Calculated properties

With r2SCAN with spin–orbit coupling, we obtain for orthorhombic CrMnFe2 (#71) an orbital moments (spins along c, Cr) of -0.013 μB, an orbital moments (spins along c, Mn) of 0.006 μB, an orbital moments (spins along c, Fe) of 0.052 μB, an orbital moments (spins along a, Cr) of -0.014 μB, an orbital moments (spins along a, Mn) of 0.011 μB and an orbital moments (spins along a, Fe) of 0.046 μB.
With DFT-r2SCAN, we obtain for Mo at the In position in amorphous InGaZnO4 (averaged over sites, EF = E_VBM, chemical potentials from bcc Mo and tetragonal In) (remark: the same calculation in HSE06 failed its lab check; a learned potential made the glass; only 2 of 6 sites gave a value) a formation energy (charge 0) of 0.99 eV.
Calculations on orthorhombic LaSn (#63) with DFT-r2SCAN yield a formation energy of -0.92 eV/atom.
With r2SCAN with spin–orbit coupling, we obtain for rhombohedral Mo3Mn3Si2 (#155) an orbital moments (spins along [1 0.50 0.41], Mo) of 0.005 μB, an orbital moments (spins along [1 0.50 0.41], Mn) of 0.018 μB, an orbital moments (spins along [−0.85 −0.42 1], Mo) of 0.001 μB and an orbital moments (spins along [−0.85 −0.42 1], Mn) of 0.017 μB.
Calculations on CoNi2Ir (Pmm2) with DFT-r2SCAN yield a field gradient's asymmetry (Co) of 0.68, a field gradient Vzz (Ir) of -8.42 ×10²¹ V/m² and a field gradient's asymmetry (Ir) of 0.40.
With DFT-HSE06, we obtain for N at the As position in hexagonal sodium arsenide (#194) a transition level above valence band (+1/0) of 0.33 eV and a transition level below conduction band (+1/0) of 0.41 eV.
Calculations on Co2Ni (C2/m) with r2SCAN with spin–orbit coupling yield an orbital moments (spins along [1 0 −0.91], Ni) of 0.047 μB and an orbital moments (spins along [0.47 0 1], Ni) of 0.044 μB.
With DFT-r2SCAN, we obtain for triclinic Sc4MnZn (#2) a mean Bader charge (Sc) of 0.96 e, a mean Bader charge (Mn) of -1.78 e and a mean Bader charge (Zn) of -2.08 e.
With DFT-r2SCAN, we obtain for the neutral Ge vacancy in rhombohedral Co3Ge2 (#166) (6c site (0, 0, 0.12), under Ge-rich conditions) (remark: ends as Co on Ge's site, 4.3 Å from a vacancy of Co) a formation energy of 1.96 eV.
With r2SCAN with HSE06 band edges, we obtain for La on Ba's site in BaSm2PtO5 (P4/mbm) (in the growth that favours it most) (remark: further charges may be stable) a formation energy with Fermi level in mid gap of 1.68 eV.
With DFT-r2SCAN, we obtain for tetragonal SmRe4Si2 (#136) a lowest plasmon of 19.57 eV and a width of hyperbolic range of 0.00 eV.
With HSE06 with spin–orbit coupling, we obtain for electrons as charge carriers in 4H-germanium a Seebeck coefficient at 900 K (doping 1e+18 per cm³) of -387 μV/K, a Seebeck coefficient at 900 K (doping 1e+19 per cm³) of -396 μV/K, a Seebeck coefficient at 900 K (doping 1e+20 per cm³) of -242 μV/K and a Seebeck coefficient at 900 K (doping 1e+21 per cm³) of -106 μV/K.
With DFT-HSE06, we obtain for F at the Se position in orthorhombic antimony selenide (direct coordinates 0.24 0.25 0.23, Wyckoff symbol 4c) (remark: The perfect crystal gains by a distortion that a defect or a carrier set off in another calculation, so it is probably unstable at 0 K, and these numbers are for the undistorted form) a transition level above valence band (+1/-1) of 0.61 eV and a transition level below conduction band (+1/-1) of 0.27 eV.
Calculations on C on N's site in amorphous Si2N2O with DFT-HSE06 (remark: this method failed its lab check in oxides; a learned potential made the glass) yield a standard deviation over sites of the transition level above valence band (+1/0) of 0.54 eV and a standard deviation over sites of the transition level above valence band (0/-1) of 0.66 eV.
With DFT-r2SCAN, we obtain for Sm5Tl3 (I4/mcm) an energy above hull of 1 meV/atom and a formation energy with spin-orbit coupling of -0.489 eV/atom.
With r2SCAN with HSE06 band edges, we obtain for Ti at the Nb position in double perovskite barium indium niobate (remark: further charges may be stable) a transition level above valence band (+1/0) of 0.90 eV.
With DFT-r2SCAN, we obtain for orthorhombic Pd6Ag2Au (#69) a field gradient Vzz (Au) of -2.94 ×10²¹ V/m², a field gradient's asymmetry (Au) of 0.41, a quadrupole coupling size (Au) of 38.9 MHz and a highest NQR line (Au) of 20.0 MHz.
Calculations on N at the O position in tetragonal lanthanum oxytelluride (#139) (growth conditions giving the lowest defect formation energy) with r2SCAN with HSE06 band edges yield a formation energy with Fermi level in mid gap of -0.02 eV.
With DFT-r2SCAN, we obtain for the 193Ir Mössbauer parameters of rhombohedral Co2IrPt (#166) a quadrupole splitting (Ir) of -0.43 mm/s, a field gradient Vzz (Ir) of -2.80 ×10²¹ V/m² and a field gradient's asymmetry (Ir) of 0.00.
Calculations on CaFePdGe2 (I-4m2) with r2SCAN with spin–orbit coupling yield an orbital moments (spins along c, Fe) of 0.048 μB, an orbital moments (spins along c, Ge) of -0.003 μB, an orbital moments (spins along a, Fe) of 0.070 μB and an orbital moments (spins along a, Ge) of 0.000 μB.
Calculations on the 193Ir Mössbauer parameters of tetragonal ZnIrSbO6 (#102) with DFT-r2SCAN yield an isomer shift against Ir metal (Ir) of -0.16 mm/s, a quadrupole splitting (Ir) of 4.08 mm/s, a field gradient Vzz (Ir) of 26.4 ×10²¹ V/m² and a field gradient's asymmetry (Ir) of 0.05.
With DFT-HSE06, we obtain for a substitutionally disordered alloy of Mg0.25Mn0.75Se (#186) a calculated band gap of 3.30 eV.
Calculations on electrons as charge carriers in rhombohedral Ba3Bi2Te2S4 (#166) with HSE06 with spin–orbit coupling yield a highest power factor over relaxation time (with a coefficient of at least 100 microvolt per K, 600 K) of 4.3 ×10¹⁰ W/(m K² s) and a highest power factor over relaxation time (with a coefficient of at least 100 microvolt per K, 900 K) of 6.3 ×10¹⁰ W/(m K² s).
With r2SCAN with spin–orbit coupling, we obtain for cubic ScCo (#221) a magnetic anisotropy constant of -0.55 MJ/m³ and a magnetic anisotropy energy of -0.11 meV per magnetic atom.
With r2SCAN with spin–orbit coupling, we obtain for orthorhombic Ta6Fe5Ru (#65) a magnetic anisotropy constant of 0.14 MJ/m³ and a magnetic anisotropy energy of 0.031 meV per magnetic atom.
With DFT-r2SCAN, we obtain for tetragonal Zr3Ru2Au (#123) a field gradient Vzz (Au) of 0.69 ×10²¹ V/m², a field gradient's asymmetry (Au) of 0.00, a quadrupole coupling size (Au) of 9.07 MHz and a highest NQR line (Au) of 4.53 MHz.
With DFT-r2SCAN, we obtain for tetragonal YCo2Ga2 (#139) a universal anisotropy index of 0.30.
With r2SCAN+rVV10 with HSE06 band edges, we obtain for the Na2PtO2 (001)/IrSb3 (110) interface a valence offset (film less substrate) of -1.10 eV and a conduction offset (film less substrate) of 1.23 eV.
With DFT-r2SCAN, we obtain for Sc2IrAl (P4/mmm) a quadrupole coupling size (Ir) of 184 MHz and a highest NQR line (Ir) of 91.8 MHz.
With DFT-r2SCAN, we obtain for monoclinic Ba2Mn2P2N (#12) a Curie Weiss temperature of -499 K.
Calculations on monoclinic C5N2S3Cl3 (#14) with r2SCAN+rVV10 yield a volume of 17.1 Å³/atom.
With r2SCAN with HSE06 band edges, we obtain for O on F's site in LiHo3Ge2O8F2 (C2/c) a unpaired electrons (charge +1) of 0.00, a unpaired electrons (charge 0) of 1 and a unpaired electrons (charge -1) of 0.00.